{"compound": "an O vacancy with added 2 H near the interface of amorphous HfO2 on monolayer WS2", "system": "1.1 Å into the amorphous HfO2 from interface 1", "method": "r²SCAN+rVV10", "remark": "one site in one model; the passivant doesn't stay bonded at the defect; the defect moves or rebonds away from this site; the same calculation in HSE06 missed its lab check", "defect level (+4/+2) above the valence band edge of monolayer WS2 [eV]": 1.33}